Computed values

With DFT-LDA, we obtain for zinc blende AlN with Li on 4.17% of the cation sites and P on 4.17% of the cation sites (stress-free, one quasi-random Al44Li2P2N48 cell) (remark: not checked against measurements) an energy relative to the wurtzite phase of 72.5 meV per formula unit. With TASK, we obtain for interstitial C near the interface of nitrided SiO2 on 4H-SiC(11-20) (0.9 Å into the amorphous SiO2 from interface 2, bonded to 1 N at charge +2, bonded to 1 H + 1 O + 2 Si at charge -2) (remark: one site in one model; the defect moves or rebonds away from this site; the same calculation in HSE06 missed its lab check) a transition level above valence band of 4H-SiC (0/-1) of 2.38 eV. Calculations on a surface Hf atom (bonded to 6 O, and to O of the adsorbate; 3.3 Å below the adsorbate-free surface's top heavy atom) beside intact adsorbed tBuOH on am-HfO₂ with a surface OH concentration of 6.7 per nm² (0.84 nm⁻² coverage) with r²SCAN on r²SCAN+rVV10 geometries (remark: one small patch, and a learned potential made the glass) yield a Bader charge of Hf (ground state) of 2.64 e and a Bader charge of Hf (with the core hole, counting its charge) of 2.79 e. Calculations on the reaction Rh(C2H4)2(Cp)* + H* → Rh(C2H4)2* + CpH* on Rh(211) precovered with 11.2 H per nm² (1.78 nm² cell) with r²SCAN+rVV10//rev-vdW-DF2 (remark: the same calculation in rev-vdW-DF2 missed its lab check on clean surfaces' barriers; only an estimate, as no saddle converged; the slab's lower magnetic state isn't used; the clean surface's cell may differ in width; the clean surface's value is doubtful; it binds differently on the clean surface) yield an energy of the transition state less that on the clean surface, both relative to the gas of 0.57 eV. Calculations on a nearest-neighbor Cl_O–C_O pair in monoclinic ZrO₂ (charge -2, spin 1/2, on the O site with 4 Zr at a mean 2.21 Å and the O site with 3 Zr at a mean 2.09 Å, about C1 symmetry, nucleus: O with 4 Zr at 2.15 to 2.28 Å, 3.75 Å from the atom with the most spin) with PBEsol on HSE06 geometries (remark: the sign means little, as η is near 1) yield a quadrupole coupling eQVzz/h of ¹⁷O of -0.38 MHz. With LAK ΔSCF on r²SCAN geometries, we obtain for an O atom (neighbours Ga at 1.83 Å (which has 4 O), Zn at 1.97 Å (3 O), In at 2.13 Å (4 O); 2.75 Å from the defect) at an O vacancy (charge 0; the missing O was bonded to 2 In and 1 Zn; nearest metals In at 1.7 Å, In at 1.9 Å, Zn at 2.0 Å, Zn at 2.9 Å and Ga at 3.6 Å) in amorphous mixed oxide of indium, gallium and zinc in the atomic proportions 2:1:2 (remark: not checked against measurements; a learned potential made the glass) a core-level O 1s binding-energy shift (relative to its element's mean in the defect-free film) of -0.21 eV. With r²SCAN+rVV10, we obtain for the etch step (*O)SiF3 + *Si-F → *O-*Si + SiF4(g) (SiF4 leaving, with a neighbour's F; once the site has reacted with 1 HF) on (0001) face of alpha-quartz SiO₂ bearing 9.7 fluorine atoms per square nanometer (1.44 nm² supercell) (remark: one edge is a state of the slab's back) a lowest unoccupied level of the slab (after the step, with any gaseous product gone, relative to vacuum) of -2.57 eV. With DFT (PBEsol), we obtain for the band of the O-H stretch of hydrogen-bonded OH bonded to two Al (the lower in wavenumber of 2 such; one mode per cell) at the reacting site after the step O-H* + (O)2MoF4* → (O)3MoF3* + HF (earlier: MoF6 binds at O-H and loses F as HF, then the grafted group loses F as HF to another O-H) on hydroxylated α-Al₂O₃(0001) surface with 15.3 bridging OH groups per nm² (1.4 nm² supercell) (remark: the product may have lower forms) a mean length of the stretching bonds of 0.990 Å. Calculations on HF-induced splitting of SnF₃-OSn(OH)₃ (SnO₂ model cluster) at its Sn–O bond under aqueous conditions (3 additional explicit water molecules, 1 M etchant, pathway in which the metal first binds the incoming group) with ωB97M-V/SMD//B3LYP-D4 (remark: this method missed its lab check; includes the metal's uptake of water; the metal may hold too few waters; forms with a further bridge, which can be much lower, were left out) yield an electronic energy of the reactant complex relative to the separated reactants of -215.9 kJ/mol, an electronic energy of the first transition state relative to the separated reactants (Sn-F forms and H transfer) of -177.5 kJ/mol, an electronic energy of the intermediate relative to the separated reactants (with the bond whole and a new group other than water on the metal) of -266.9 kJ/mol, an electronic energy of the second transition state relative to the separated reactants (Sn-O breaks) of -194.4 kJ/mol and an electronic energy of the product complex relative to the separated reactants of -232.3 kJ/mol. With DFT (r2SCAN), we obtain for an O atom (bonded to 3 In and 1 Zn; to 4 In and 1 Zn without the defect; 3.41 Å from the defect) at interstitial H (charge -1; as a hydroxyl; nearest metals In at 2.6 Å, In at 2.7 Å, In at 2.7 Å, In at 3.0 Å and In at 3.1 Å) in amorphous InZnO_x (In/Zn = 5/1) (remark: such values missed their lab check; a learned potential made the glass; it may ionize in a larger cell; metals trap two of the electrons, and in HSE06 such forms are almost never as stable as charge +1; includes a lasting rearrangement of the glass) a quadrupole coupling C_Q of ¹⁷O of 3.25 MHz and a field-gradient asymmetry η of 0.31. With B3LYP-D4/C-PCM, we obtain for the first intermediate in the aqueous cleavage of the Si-Ge bond of SiF3-Ge(SiH3)3 (a cluster model of SiGe) by HF2⁻ (3 further explicit waters, etchant at 1 mol/L, associative path; at this point: adduct) a Si-Ge distance (bond to the leaving group) of 2.393 Å. Calculations on Pt2Si (space group I4/mmm) with DFT (r2SCAN) yield a Bader charge of Si (on the site beside 8 Pt) of 1.61 e. With hybrid DFT (HSE06), we obtain for a nearest-neighbor Nᵢ–Sn_Si pair in c-Si (spin state with total moment 0 μB for defect charge +1 and 1 μB for defect charge 0) (remark: from an extrapolated curve; such barriers missed their lab check, and real ones can be far lower) a classical capture barrier from the configuration-coordinate curves (electron capture at charge +1) of 0.47 eV. Calculations on a Ga atom (bonded to 4 O at 1.80 to 1.93 Å) in amorphous InGaO_x (In/Ga = 1/5) (defect-free, melt-quenched sample 4) with LAK on r²SCAN geometries (remark: such values missed their lab check; a learned potential made the glass) yield a quadrupole coupling C_Q of ⁷¹Ga of 33.6 MHz. Calculations on an O atom (neighbours Zn at 1.88 Å (which has 4 O), In at 2.10 Å (5 O), In at 2.13 Å (5 O)) in amorphous InZnO_x (In/Zn = 1/2) (non-defective cell, melt-quench realization 4, spectrum broadened by 1 eV, photon energies calibrated using the experimental ZnO peak) with r²SCAN with a full core hole (remark: not checked against measurements; a learned potential made the glass) yield a peak cross-section of the O K-edge absorption (1st of 2 peaks) of 1.11 Mb and a peak cross-section of the O K-edge absorption (2nd of 2 peaks) of 0.63 Mb. With hybrid DFT (HSE06), we obtain for Zn on Al's site near the interface of amorphous Al2O3 on amorphous InGaZnO4 (0.0 Å into the amorphous InGaZnO4 from interface 1, at a site bonded to 5 O) (remark: one site in one model; a metastable level; this method missed its lab check) a transition level above valence band of amorphous InGaZnO4 (0/-1) of 1.19 eV, a transition level below conduction band of amorphous InGaZnO4 (0/-1) of 1.44 eV, a transition level above valence band of amorphous Al2O3 (0/-1) of 0.80 eV and a transition level below conduction band of amorphous Al2O3 (0/-1) of 4.64 eV. Calculations on a C atom (in C6H16N2Zr; bonded to 3 H and N; one of 2 alike) of the adsorbed product of the step O-H* + O-Zr(NEtMe)3* → (O)2Zr(NEtMe)2* + HNEtMe (earlier: Zr(NEtMe)4 binds at O-H and loses NEtMe as HNEtMe) on hydroxylated hexagonal La2O3(0001), with 10.0 OH per nm² (coverage 0.83 per nm²) with r²SCAN ΔSCF on r²SCAN+rVV10 geometries (remark: not checked against measurements; one of several forms of this termination; the surface is metastable, as it has a lower form; the product may have lower forms) yield an initial-state part of the C 1s shift (relative to C bonded to 3 H and N in gaseous Zr(NEtMe)4, a mean over 4 such atoms) of -0.97 eV. Calculations on an In atom (bonded to 5 O; 2.98 Å from the defect) at interstitial H (charge +1; as a hydroxyl; nearest metals Zn at 2.4 Å, Zn at 2.4 Å, In at 2.6 Å, Ga at 2.7 Å and In at 2.9 Å) in amorphous mixed oxide of indium, gallium and zinc in the atomic proportions 5:1:6 with HSE06 on r²SCAN geometries (remark: such values missed their lab check, which had only other elements; a learned potential made the glass) yield a quadrupole coupling C_Q of ¹¹⁵In of 211 MHz. Calculations on Au on Ga's site in beta-Ga2O3 (space group C2/m) (charge +1, spin 1/2, on the Ga site with 6 O at a mean 2.00 Å, about C1 symmetry, nucleus: Au with 6 O at 1.99 to 2.25 Å, part of the defect and with the most spin) with r²SCAN on HSE06 geometries (remark: transition-metal guests' couplings missed their lab check; the orbital term is left out, and may be large) yield an isotropic ¹⁹⁷Au hyperfine coupling a of -52.7 MHz and an axial ¹⁹⁷Au hyperfine coupling b (A∥ = a + 2b) of 17.4 MHz. With DFT (r2SCAN), we obtain for an O atom (bonded to 3 Ga; 3.60 Å from the defect) at an O vacancy (charge 0; the missing O was bonded to 3 Ga; nearest metals Ga at 1.3 Å, Ga at 1.4 Å, Ga at 3.0 Å, Ga at 3.2 Å and Ga at 3.5 Å) in amorphous Ga-Zn oxide (Ga:Zn = 5:1) (remark: such values missed their lab check; a learned potential made the glass; includes a lasting rearrangement of the glass) a quadrupole coupling C_Q of ¹⁷O of 5.10 MHz and a field-gradient asymmetry η of 0.43. With r²SCAN+rVV10, we obtain for the reaction Ga(CH3)3(g) → Ga(CH3)2* + CH3* (dissociative adsorption; Ga(CH3)2 goes to the P atom and CH3 to the Ga atom) at two bonded surface atoms (bare Ga and bare P) on clean GaAs(110) (1.35 nm² cell) a length of the new Ga-P bond in the product of 2.34 Å and a length of the new C-Ga bond in the product of 1.97 Å. Calculations on perovskite-type CaTiO₃ co-doped on the Ca sublattice with 1 Bi and 1 Li per 8 formula units (lowest in energy of the configurations tested, no applied stress, space group Pm, referred to pseudocubic axes a ≤ b ≤ c) with DFT (PBEsol) (remark: the same calculation in r2SCAN+rVV10 missed its lab check; the perovskite cell's tilts and polarity may come from its cation order; the cell is polar, so this may be a frozen ferroelectric's response) yield a soft-mode frequency along a of 61 cm-1, a soft-mode frequency along b of 70 cm-1, a soft-mode frequency along c of 70 cm-1, a soft-mode share of the ionic permittivity along a of 0.29, a soft-mode share of the ionic permittivity along b of 0.16 and a soft-mode share of the ionic permittivity along c of 0.11. Calculations on the reaction CH2C(O)O* + O* → CHC(O)O* + OH* on Pt(111) with rev-vdW-DF2 (remark: not checked against measurements) yield a reaction energy (each species adsorbed separately) of -0.02 eV. With ωB97M-V/SMD//B3LYP-D4, we obtain for the third intermediate in the aqueous cleavage of the Ge-O bond of Ge(OH)3-OSiH3 (a cluster model of SiGe's oxide) by oxalic acid (3 further explicit waters, etchant at 1 mol/L, associative path; at this point: adduct) a Ge-O Wiberg bond order (bond to the leaving group) of 0.65, an intrinsic atomic orbital charge on the central Ge of 1.71 e and an intrinsic atomic orbital charge on the leaving O of -0.99 e. Calculations on a nearest-neighbor Zn_Al–Zn_Al pair in wurtzite AlN (space group No. 186) (charge -1, spin 1/2, about Cs symmetry, nucleus: N with 4 Al at 1.88 to 1.90 Å, 2.95 Å from the atom with the most spin, mean of 2 alike) with r²SCAN on HSE06 geometries (remark: in a test radical the isotropic part was over 25% off the all-electron value) yield an isotropic ¹⁴N hyperfine coupling a of 1.19 MHz and an axial ¹⁴N hyperfine coupling b (A∥ = a + 2b) of 1.10 MHz. With rev-vdW-DF2, we obtain for the band of the bend of OH bonded to Ga and In (the 2nd highest in wavenumber of 4 such; one mode per cell) at the reacting site before the step O-SiH2(NEt2)* + H2O → O-SiH2(OH)* + HNEt2 (earlier: SiH2(NEt2)2 binds at O-H and loses NEt2 as HNEt2) on amorphous InGaZnO4 with 6.9 OH per nm² (1.2 nm² cell) (remark: not checked against measurements; one small patch, and a learned potential made the glass) an infrared intensity (per cell, field normal to the surface) of 8.1 km/mol. Calculations on Hf(NH₂)I* → Hf(NH₂)* + I* on Hf/N-terminated HfN(100) with rev-vdW-DF2 (remark: this method missed its lab check; close to its periodic image, so may depend on the cell's size; no saddle was found on the path; the top lies below the separated reactants or products) yield an energy of the proposed path's top above the adsorbed reactant of 0.75 eV. Calculations on gaseous TiCl2(OtBu) (name: (tert-butoxo)dichlorotitanium) with G0W0@ωB97X-D3(BJ)//ωB97X-D3(BJ) (remark: not checked against measurements) yield a binding energy of occupied level 1 (counted from the highest, with levels of like energy grouped) of 8.6 eV, a binding energy of occupied level 2 (counted from the highest, with levels of like energy grouped) of 11.0 eV, a binding energy of occupied level 3 (counted from the highest, with levels of like energy grouped) of 11.4 eV, a binding energy of occupied level 4 (counted from the highest, with levels of like energy grouped) of 11.7 eV, a binding energy of occupied level 5 (counted from the highest, with levels of like energy grouped) of 11.8 eV and a binding energy of occupied level 6 (counted from the highest, with levels of like energy grouped) of 11.9 eV. Calculations on gaseous NiMe2(cod) (name: (1,5-cyclooctadiene)dimethylnickel) with G0W0@ωB97X-D3(BJ)//ωB97X-D3(BJ) (remark: not checked against measurements) yield a binding energy of occupied level 7 (counted from the highest, with levels of like energy grouped) of 10.1 eV, a binding energy of occupied level 8 (counted from the highest, with levels of like energy grouped) of 10.9 eV, a binding energy of occupied level 9 (counted from the highest, with levels of like energy grouped) of 11.8 eV, a binding energy of occupied level 10 (counted from the highest, with levels of like energy grouped) of 11.9 eV, a binding energy of occupied level 11 (counted from the highest, with levels of like energy grouped) of 12.3 eV and a binding energy of occupied level 12 (counted from the highest, with levels of like energy grouped) of 12.4 eV. Calculations on the point defect Ti_Hf in zircon-type HfSiO₄ (charge -2, spin 1, about Cs symmetry, nucleus: Si with 4 O at 1.60 to 1.64 Å, 3.66 Å from the atom with the most spin, mean of 2 alike) with PBEsol on HSE06 geometries (remark: the isotropic part lacks core polarization) yield an isotropic ²⁹Si hyperfine coupling a of -1.75 MHz and an axial ²⁹Si hyperfine coupling b (A∥ = a + 2b) of 0.32 MHz. Calculations on a lattice N atom given an initial recoil energy in Si₂N₂O (Si2N2O-type structure (a > b > c), 3 Si neighbours, 200 atoms, 0 K, knock-on launched ≈3° from [1̄00], 76° off the nearest bonded-neighbour direction, 0.2 Å impact parameter with the N atom 3.9 Å ahead) with r²SCAN molecular dynamics (remark: this method missed its lab check in oxides) yield a threshold displacement energy (for any lasting damage) of 18.0 eV and a threshold displacement energy (for a Frenkel pair, not necessarily of the struck atom) of 18.0 eV. With r²SCAN with HSE06 band edges, we obtain for the point defect Mg_Al in ordered Ga₀.₈₇₅Al₀.₁₂₅As (space group No. 216) (ordered alloy, chemical potentials referenced to the elemental phases) (remark: not checked against measurements) a formation energy with Fermi level in mid gap of 0.32 eV and a most stable charge with Fermi level in mid gap of -1 e.